First-principles data

At the HSE06-D3//r2SCAN+rVV10 level, (benzene)(1,3-cyclohexadiene)ruthenium adsorbed on hydroxylated α-Al2O3(0001), with 15.3 bridging OH per nm² (molecular adsorption, coverage 0.73 nm⁻²) (remark: not checked against measurements) shows an adsorption energy (negative if bound) of -0.95 eV. At the r2SCAN+rVV10 level, dicobalt hexacarbonyl tert-butylacetylene adsorbed on Si(100)-(2×1), with one Cl on each dimer atom (molecular adsorption, coverage 0.42 nm⁻²) (remark: not checked against measurements) shows an adsorption energy (negative if bound) of -0.64 eV. According to r2SCAN+rVV10, SiMeCl3 adsorbed on α-cristobalite SiO2(101) with 4.9 single silanols per nm² (coverage 0.61 per nm², intact) (remark: this method missed its lab check) has an adsorption energy (negative if bound) of -0.48 eV. According to HSE06-D3//r2SCAN+rVV10, fluorinated m-HfO2(-111) (18.3 F/nm²) with adsorbed W(CO)6 (molecular adsorption, coverage 0.76 nm⁻²) (remark: not checked against measurements; the surface is metastable, as it has a lower form; a bond of the surface opens) has an adsorption energy (negative if bound) of -0.83 eV.